DFT results

GaSiSb (P-3m1), at the lattice parameters of GaGeSb | hybrid DFT (HSE06) (remark: without LO-TO splitting) | maximum zone-center phonon frequency (no LO-TO splitting) 396 cm-1